Relaxed structures from a DFT study of Fe on Ge's site at the perfect screw dislocation in Ge (Fd-3m)

They can include metastable forms and reference structures, such as a clean host or a free molecule. Learned potentials proposed many of the starting structures, and made any amorphous part.

The defect in the dipole's cell (FeGe575, charge -2, net moment 4 μB), relaxed in r2SCAN:
576
Lattice="21.2816 -19.7002 2.0054 20.7081 19.7002 -2.014 0 0 16.0607" pbc="T T T"
Ge 30.18 10.235 -0.988
Ge 27.842 9.47 -0.765
Ge 13.865 6.918 -0.67
Ge 13.87 9.379 -0.742
Ge 25.526 6.19 -0.557
Ge 16.182 10.236 -0.599
Ge 23.174 10.289 -0.567
Ge 16.174 12.703 -0.577
Ge 25.486 13.59 -0.604
Ge 18.551 6.148 -0.496
Ge 20.867 6.988 -0.481
Ge 20.855 9.449 -0.528
Ge 23.164 12.751 -0.518
Ge 18.496 13.527 -0.485
Ge 18.585 3.688 -0.344
Ge 18.464 15.985 -0.347
Ge 20.774 16.828 -0.317
Ge 20.713 19.284 -0.055
Ge 16.446 0.382 -0.033
Ge 40.795 0.399 0.005
Ge 14.19 -0.477 0.058
Ge 5.838 0.475 0.09
Ge 30.058 0.532 0.275
Ge 25.75 -3.666 0.397
Ge 14.116 -2.942 0.38
Ge 5.714 2.924 0.372
Ge 28.068 -2.823 0.539
Ge 36.07 3.56 0.463
Ge 8.045 3.677 0.619
Ge 11.837 -3.879 0.671
Ge 8.05 6.158 0.725
Ge 30.47 -6.943 0.849
Ge 11.826 -6.301 0.755
Ge 33.859 2.437 0.797
Ge 31.368 6.938 0.902
Ge 10.364 9.44 0.991
Ge 31.364 9.406 0.964
Ge 9.474 -7 1.09
Ge 10.364 6.97 1.077
Ge 32.783 -6.106 1.187
Ge 29.007 6.264 1.228
Ge 12.698 10.232 1.211
Ge 32.805 -3.607 1.266
Ge 29.002 3.845 1.314
Ge 26.679 10.286 1.291
Ge 26.675 12.754 1.349
Ge 7.065 -2.775 1.443
Ge 35.041 -2.543 1.434
Ge 12.753 2.8 1.4
Ge 15.05 6.115 1.386
Ge 17.357 9.422 1.422
Ge 24.35 9.471 1.422
Ge 14.984 13.613 1.371
Ge 15.07 3.651 1.55
Ge 22.042 6.17 1.534
Ge 17.367 6.959 1.482
Ge 24.359 7.011 1.459
Ge 19.677 10.255 1.476
Ge 19.663 12.714 1.515
Ge 21.98 13.552 1.514
Ge 4.75 -3.641 1.566
Ge 26.717 2.915 1.593
Ge 10.758 -0.569 1.678
Fe 34.819 -0.059 1.726
Ge 19.761 2.86 1.698
Ge 22.068 3.709 1.676
Ge 21.946 16.01 1.658
Ge 26.638 0.451 1.911
Ge 17.539 -0.454 2.035
Ge 24.378 -0.4 1.991
Ge 37.192 0.342 2.02
Ge 2.288 0.439 1.989
Ge 12.973 0.373 1.973
Ge 19.839 0.405 1.979
Ge 6.975 -0.339 2.12
Ge 20.034 -16.846 2.294
Ge 22.339 -15.989 2.302
Ge 22.234 -3.701 2.298
Ge 17.593 -2.913 2.277
Ge 24.54 -2.847 2.337
Ge 22.321 -13.529 2.439
Ge 19.951 -7.009 2.44
Ge 22.265 -6.16 2.446
Ge 15.287 -3.762 2.389
Ge 37.287 2.804 2.413
Ge 4.544 3.742 2.386
Ge 17.646 -12.792 2.496
Ge 24.636 -12.684 2.51
Ge 17.643 -10.325 2.54
Ge 24.636 -10.223 2.541
Ge 19.96 -9.471 2.488
Ge 15.3 -6.22 2.53
Ge 15.327 -13.656 2.599
Ge 26.961 -6.914 2.608
Ge 10.626 -2.896 2.617
Ge 12.986 -9.509 2.748
Ge 26.953 -9.373 2.675
Ge 12.988 -7.056 2.749
Ge 29.33 -3.633 2.674
Ge 29.299 -6.107 2.796
Ge 9.202 3.013 2.751
Ge 32.556 3.634 2.758
Ge 32.546 6.1 2.845
Ge 30.117 0.589 2.93
Ge 9.104 0.601 3.046
Ge 30.18 10.253 3.028
Ge 33.979 -7.005 3.191
Ge 8.301 -6.136 3.167
Ge 30.201 2.998 3.243
Ge 11.55 6.123 3.153
Ge 8.317 -3.66 3.287
Ge 31.647 -2.845 3.311
Ge 11.551 3.652 3.31
Ge 13.872 6.95 3.347
Ge 27.849 7.013 3.295
Ge 13.862 9.42 3.27
Ge 27.846 9.473 3.279
Ge 36.22 -3.58 3.446
Ge 16.176 10.267 3.394
Ge 23.172 10.279 3.444
Ge 16.156 12.744 3.399
Ge 25.484 13.576 3.397
Ge 18.545 6.138 3.512
Ge 25.525 6.198 3.464
Ge 20.862 6.981 3.528
Ge 20.853 9.441 3.481
Ge 23.164 12.74 3.491
Ge 18.487 13.537 3.524
Ge 3.544 -2.837 3.634
Ge 16.264 2.822 3.617
Ge 25.542 3.741 3.592
Ge 38.571 -2.869 3.673
Ge 23.237 2.894 3.707
Ge 18.575 3.676 3.665
Ge 18.456 15.996 3.658
Ge 20.768 16.834 3.698
Ge 38.538 -0.411 3.918
Ge 27.982 -0.343 3.859
Ge 34.038 0.502 3.942
Ge 3.38 -0.392 3.986
Ge 21.001 -0.42 4.018
Ge 16.306 0.373 3.988
Ge 23.284 0.438 3.984
Ge 40.841 0.414 3.996
Ge 20.699 19.287 3.987
Ge 13.989 -0.494 4.106
Ge 5.638 0.46 4.071
Ge 23.522 -16.807 4.279
Ge 18.871 -16.023 4.347
Ge 18.762 -3.733 4.301
Ge 21.067 -2.876 4.273
Ge 31.839 -0.519 4.26
Ge 18.787 -6.192 4.441
Ge 25.748 -3.638 4.408
Ge 14.114 -2.942 4.394
Ge 5.713 2.924 4.389
Ge 18.842 -13.567 4.479
Ge 25.81 -13.5 4.52
Ge 21.155 -12.717 4.458
Ge 21.145 -10.258 4.497
Ge 23.463 -9.414 4.533
Ge 16.475 -7.037 4.525
Ge 23.455 -6.952 4.478
Ge 28.064 -2.776 4.523
Ge 36.047 3.657 4.456
Ge 14.166 -12.798 4.649
Ge 16.478 -9.497 4.562
Ge 25.775 -6.105 4.569
Ge 11.781 -3.693 4.647
Ge 28.131 -12.68 4.688
Ge 14.164 -10.342 4.706
Ge 28.133 -10.222 4.698
Ge 33.717 2.827 4.711
Ge 7.991 3.862 4.674
Ge 11.782 -6.173 4.755
Ge 8.004 6.282 4.755
Ge 30.461 -9.431 4.949
Ge 30.471 -6.97 4.871
Ge 31.358 6.95 4.917
Ge 10.365 9.437 5.008
Ge 31.355 9.414 4.981
Ge 9.468 -6.978 5.114
Ge 10.358 6.976 5.085
Ge 32.823 -6.263 5.193
Ge 32.84 -3.839 5.261
Ge 29.042 6.146 5.257
Ge 12.693 10.224 5.258
Ge 26.661 10.312 5.305
Ge 7.075 -2.818 5.423
Ge 12.766 2.759 5.443
Ge 29.033 3.667 5.36
Ge 15.048 6.101 5.396
Ge 17.355 9.425 5.419
Ge 24.344 9.472 5.439
Ge 26.658 12.768 5.369
Ge 15.01 13.512 5.428
Ge 35.111 -2.871 5.535
Ge 22.033 6.175 5.548
Ge 17.365 6.956 5.488
Ge 24.349 7.012 5.475
Ge 19.679 10.253 5.485
Ge 19.667 12.714 5.52
Ge 21.987 13.554 5.522
Ge 4.757 -3.662 5.566
Ge 26.703 2.921 5.611
Ge 15.079 3.631 5.567
Ge 9.073 0.553 5.689
Ge 19.752 2.865 5.71
Ge 22.06 3.716 5.688
Ge 21.957 16.014 5.664
Ge 35.159 -0.41 5.889
Ge 26.828 0.472 5.881
Ge 17.533 -0.456 6
Ge 6.859 -0.389 5.984
Ge 24.51 -0.388 5.995
Ge 19.815 0.407 5.967
Ge 37.438 0.386 6.004
Ge 12.859 0.327 6.137
Ge 2.292 0.436 6.06
Ge 20.063 -16.836 6.302
Ge 22.363 -15.99 6.316
Ge 22.246 -3.687 6.315
Ge 17.585 -2.912 6.282
Ge 15.282 -3.765 6.407
Ge 24.557 -2.836 6.359
Ge 37.274 2.827 6.375
Ge 4.545 3.739 6.402
Ge 22.333 -13.531 6.452
Ge 17.661 -12.752 6.509
Ge 24.646 -12.688 6.527
Ge 19.97 -9.452 6.505
Ge 19.961 -6.994 6.459
Ge 15.3 -6.223 6.537
Ge 22.276 -6.147 6.462
Ge 15.344 -13.59 6.622
Ge 17.654 -10.295 6.556
Ge 24.636 -10.23 6.555
Ge 26.953 -6.946 6.616
Ge 9.202 2.88 6.619
Ge 12.979 -9.503 6.732
Ge 26.961 -9.412 6.683
Ge 12.979 -7.042 6.713
Ge 29.275 -3.653 6.655
Ge 29.276 -6.123 6.804
Ge 10.628 -3.023 6.78
Ge 32.49 3.685 6.784
Ge 31.715 -0.591 6.912
Ge 32.519 6.142 6.882
Ge 30.174 10.248 7.047
Ge 10.727 -0.612 7.064
Ge 8.28 -6.133 7.193
Ge 31.626 -3.004 7.188
Ge 11.528 6.111 7.162
Ge 33.975 -7.019 7.262
Ge 8.277 -3.662 7.336
Ge 11.512 3.638 7.291
Ge 27.836 7.027 7.262
Ge 13.87 9.37 7.284
Ge 27.838 9.478 7.266
Ge 30.185 2.893 7.396
Ge 13.865 6.912 7.357
Ge 16.188 10.213 7.419
Ge 16.188 12.669 7.433
Ge 25.487 13.588 7.426
Ge 36.273 -3.729 7.535
Ge 18.549 6.155 7.529
Ge 25.522 6.195 7.473
Ge 20.868 6.989 7.548
Ge 20.854 9.449 7.499
Ge 23.175 10.288 7.463
Ge 23.164 12.75 7.511
Ge 18.5 13.514 7.541
Ge 3.567 -2.843 7.638
Ge 16.282 2.832 7.643
Ge 25.533 3.738 7.615
Ge 38.581 -2.899 7.703
Ge 23.226 2.895 7.716
Ge 18.585 3.693 7.685
Ge 18.477 15.973 7.677
Ge 20.783 16.823 7.71
Ge 33.839 0.341 7.855
Ge 23.278 0.437 7.949
Ge 3.524 -0.394 8.01
Ge 20.977 -0.418 8.005
Ge 27.845 -0.383 8.01
Ge 38.53 -0.447 7.996
Ge 16.447 0.383 7.997
Ge 40.814 0.405 8.033
Ge 20.717 19.278 7.975
Ge 14.191 -0.477 8.087
Ge 5.842 0.47 8.122
Ge 23.522 -16.805 8.309
Ge 18.872 -16.02 8.341
Ge 18.755 -3.725 8.313
Ge 21.059 -2.873 8.284
Ge 30.061 0.558 8.296
Ge 25.749 -3.66 8.425
Ge 14.117 -2.941 8.411
Ge 5.716 2.919 8.406
Ge 36.068 3.62 8.448
Ge 18.844 -13.564 8.486
Ge 25.813 -13.502 8.546
Ge 21.156 -12.72 8.468
Ge 21.145 -10.262 8.509
Ge 23.461 -9.419 8.547
Ge 16.467 -7.032 8.543
Ge 23.451 -6.959 8.494
Ge 18.781 -6.186 8.455
Ge 16.475 -9.49 8.579
Ge 25.77 -6.122 8.581
Ge 28.065 -2.812 8.563
Ge 33.749 2.759 8.6
Ge 14.149 -12.769 8.669
Ge 14.148 -10.305 8.723
Ge 28.127 -10.21 8.745
Ge 11.838 -3.878 8.701
Ge 8.046 3.67 8.651
Ge 28.125 -12.663 8.756
Ge 11.827 -6.299 8.786
Ge 8.047 6.15 8.756
Ge 30.46 -6.968 8.88
Ge 30.462 -9.434 8.966
Ge 31.349 6.979 8.954
Ge 10.358 9.421 9.024
Ge 31.358 9.434 9.011
Ge 9.473 -6.992 9.124
Ge 10.361 6.955 9.108
Ge 32.778 -6.171 9.223
Ge 12.694 10.196 9.246
Ge 32.777 -3.696 9.307
Ge 28.984 3.862 9.346
Ge 28.995 6.281 9.262
Ge 26.68 10.286 9.326
Ge 12.753 2.799 9.429
Ge 15.049 6.114 9.417
Ge 26.675 12.754 9.383
Ge 15.017 13.465 9.43
Ge 7.067 -2.782 9.475
Ge 17.368 6.957 9.513
Ge 24.36 7.012 9.493
Ge 17.357 9.419 9.457
Ge 24.35 9.472 9.455
Ge 19.678 10.251 9.507
Ge 19.664 12.709 9.548
Ge 21.98 13.549 9.545
Ge 4.75 -3.644 9.596
Ge 35.108 -2.939 9.558
Ge 26.706 2.922 9.625
Ge 15.07 3.65 9.58
Ge 22.042 6.172 9.567
Ge 10.758 -0.57 9.709
Ge 19.76 2.865 9.73
Ge 22.069 3.711 9.711
Ge 21.947 16.007 9.691
Ge 34.986 -0.495 9.853
Ge 26.627 0.456 9.931
Ge 24.37 -0.396 10.017
Ge 2.292 0.436 10.021
Ge 12.974 0.372 10.002
Ge 19.839 0.409 10.01
Ge 37.304 0.369 10.013
Ge 17.539 -0.451 10.066
Ge 6.977 -0.345 10.152
Ge 20.041 -16.84 10.313
Ge 22.346 -15.987 10.332
Ge 22.232 -3.699 10.326
Ge 17.594 -2.91 10.308
Ge 15.288 -3.758 10.42
Ge 24.535 -2.844 10.363
Ge 37.253 2.815 10.401
Ge 4.542 3.738 10.419
Ge 22.322 -13.528 10.468
Ge 17.656 -12.77 10.519
Ge 24.635 -12.687 10.542
Ge 19.964 -9.464 10.517
Ge 19.953 -7.004 10.47
Ge 22.266 -6.157 10.475
Ge 15.334 -13.612 10.62
Ge 17.648 -10.309 10.568
Ge 24.633 -10.227 10.571
Ge 26.951 -6.924 10.638
Ge 15.301 -6.215 10.563
Ge 10.626 -2.898 10.649
Ge 26.948 -9.382 10.706
Ge 29.299 -3.657 10.694
Ge 12.986 -9.5 10.784
Ge 12.989 -7.05 10.783
Ge 29.287 -6.127 10.824
Ge 9.201 3.009 10.784
Ge 32.556 3.624 10.752
Ge 30.075 0.597 10.913
Ge 32.549 6.091 10.872
Ge 9.105 0.598 11.079
Ge 30.187 10.24 11.086
Ge 33.976 -7.052 11.234
Ge 8.304 -6.143 11.208
Ge 11.548 6.119 11.188
Ge 8.318 -3.664 11.324
Ge 31.616 -2.923 11.33
Ge 30.198 2.997 11.262
Ge 11.551 3.647 11.342
Ge 27.852 7.015 11.337
Ge 13.862 9.408 11.312
Ge 27.847 9.475 11.317
Ge 13.871 6.941 11.382
Ge 25.483 13.576 11.43
Ge 36.295 -3.79 11.541
Ge 18.544 6.141 11.548
Ge 25.528 6.199 11.5
Ge 20.852 9.441 11.515
Ge 16.183 10.237 11.45
Ge 23.171 10.28 11.477
Ge 16.169 12.701 11.479
Ge 23.163 12.74 11.525
Ge 16.263 2.823 11.649
Ge 25.551 3.741 11.634
Ge 20.862 6.981 11.561
Ge 18.492 13.525 11.563
Ge 38.59 -2.915 11.708
Ge 3.545 -2.839 11.665
Ge 23.242 2.895 11.743
Ge 18.574 3.678 11.698
Ge 18.462 15.982 11.709
Ge 20.77 16.829 11.734
Ge 27.961 -0.345 11.88
Ge 38.529 -0.458 11.971
Ge 3.381 -0.394 12.018
Ge 21.002 -0.419 12.048
Ge 16.307 0.374 12.02
Ge 23.285 0.439 12.017
Ge 33.959 0.352 11.968
Ge 40.833 0.395 12.022
Ge 20.691 19.282 12.024
Ge 13.989 -0.493 12.137
Ge 5.64 0.458 12.102
Ge 31.737 -0.596 12.215
Ge 23.519 -16.811 12.311
Ge 18.763 -3.733 12.332
Ge 21.067 -2.876 12.304
Ge 18.859 -16.037 12.36
Ge 25.736 -3.643 12.433
Ge 14.113 -2.942 12.426
Ge 5.712 2.922 12.421
Ge 18.831 -13.576 12.504
Ge 21.147 -12.727 12.488
Ge 21.138 -10.266 12.526
Ge 23.449 -6.958 12.508
Ge 18.788 -6.193 12.472
Ge 28.05 -2.78 12.546
Ge 36.067 3.616 12.484
Ge 25.806 -13.505 12.552
Ge 16.479 -9.498 12.594
Ge 23.457 -9.421 12.564
Ge 16.474 -7.037 12.557
Ge 25.768 -6.111 12.599
Ge 14.167 -12.801 12.68
Ge 28.127 -12.688 12.719
Ge 14.165 -10.344 12.739
Ge 28.126 -10.231 12.73
Ge 11.781 -3.693 12.681
Ge 33.758 2.748 12.656
Ge 7.99 3.861 12.706
Ge 11.783 -6.174 12.791
Ge 8.002 6.282 12.787
Ge 30.457 -6.988 12.901
Ge 30.454 -9.446 12.979
Ge 31.393 6.872 12.986
Ge 10.363 9.439 13.042
Ge 31.374 9.362 13.03
Ge 10.357 6.978 13.118
Ge 9.472 -6.986 13.16
Ge 32.811 -6.296 13.226
Ge 32.82 -3.878 13.292
Ge 29.052 6.133 13.294
Ge 12.691 10.227 13.293
Ge 26.66 10.311 13.34
Ge 29.072 3.657 13.408
Ge 15.048 6.099 13.432
Ge 26.657 12.768 13.402
Ge 35.131 -3.015 13.543
Ge 7.075 -2.817 13.455
Ge 12.764 2.761 13.478
Ge 17.366 6.951 13.531
Ge 24.35 7.011 13.509
Ge 17.357 9.417 13.473
Ge 24.343 9.471 13.472
Ge 19.68 10.252 13.521
Ge 14.998 13.533 13.481
Ge 4.756 -3.662 13.599
Ge 26.729 2.915 13.647
Ge 15.078 3.629 13.6
Ge 22.034 6.174 13.581
Ge 19.668 12.713 13.561
Ge 21.987 13.555 13.557
Ge 9.073 0.554 13.722
Ge 19.753 2.863 13.742
Ge 22.06 3.715 13.721
Ge 21.957 16.016 13.702
Ge 35.206 -0.577 13.805
Ge 26.831 0.466 13.917
Ge 17.534 -0.457 14.032
Ge 6.859 -0.388 14.017
Ge 24.511 -0.391 14.027
Ge 19.816 0.405 13.999
Ge 37.433 0.343 14.054
Ge 2.286 0.435 14.089
Ge 12.857 0.328 14.168
Ge 20.037 -16.853 14.329
Ge 22.344 -16.001 14.343
Ge 22.245 -3.691 14.346
Ge 17.585 -2.914 14.314
Ge 15.282 -3.768 14.439
Ge 24.557 -2.84 14.391
Ge 37.258 2.786 14.425
Ge 4.539 3.741 14.43
Ge 22.323 -13.541 14.483
Ge 17.653 -12.772 14.54
Ge 19.965 -9.462 14.536
Ge 19.958 -7.001 14.49
Ge 22.273 -6.152 14.493
Ge 24.637 -12.696 14.557
Ge 17.648 -10.31 14.586
Ge 24.628 -10.238 14.586
Ge 26.941 -6.958 14.646
Ge 15.299 -6.228 14.57
Ge 15.336 -13.62 14.651
Ge 26.952 -9.421 14.714
Ge 12.978 -7.051 14.747
Ge 29.245 -3.676 14.671
Ge 9.201 2.882 14.651
Ge 12.982 -9.515 14.769
Ge 29.261 -6.139 14.833
Ge 10.627 -3.022 14.811
Ge 31.594 -0.632 14.798
Ge 32.629 3.425 14.924
Ge 32.569 5.972 14.938
Ge 10.727 -0.612 15.096
Ge 8.279 -6.131 15.227
Ge 31.585 -3.033 15.205
Ge 11.529 6.116 15.194
Ge 33.97 -7.014 15.304
Ge 11.51 3.642 15.324
Ge 27.842 7.019 15.296
Ge 8.277 -3.661 15.369
Ge 30.228 2.853 15.442
Ge 36.236 -3.702 15.631
Ge 25.543 3.733 15.645
Ge 38.564 -2.897 15.736
Ge 3.565 -2.841 15.67
Ge 33.776 -0.068 15.707
Ge 16.281 2.83 15.674
Ge 23.233 2.891 15.745
Ge 3.521 -0.391 16.04
Ge 20.98 -0.422 16.037
Ge 27.842 -0.398 16.048
Ge 23.283 0.433 15.983
Ge 38.505 -0.451 16.081
Ge 23.513 -16.807 16.337
Ge 18.754 -3.731 16.344
Ge 21.06 -2.878 16.315
Ge 18.856 -16.043 16.379
Ge 18.832 -13.583 16.519
Ge 21.146 -12.732 16.499
Ge 21.139 -10.272 16.541
Ge 23.448 -6.965 16.525
Ge 18.777 -6.193 16.486
Ge 25.812 -13.5 16.576
Ge 16.47 -9.507 16.612
Ge 23.455 -9.425 16.578
Ge 16.463 -7.044 16.573
Ge 25.767 -6.127 16.613
Ge 14.151 -12.81 16.707
Ge 28.126 -12.657 16.786
Ge 14.145 -10.335 16.755
Ge 28.131 -10.202 16.775
Ge 30.466 -9.415 16.997
